compound & symmetry & system & method & force-theorem Weiss temperature [K] & magnon bandwidth from the magnetic force theorem [meV] & spin-wave stiffness D from the magnetic force theorem [meV Å²] \\
\hline
Co$_{9}$H & I4/mmm & transition: Curie & PBE force theorem & 1514 & 687 & 604 \\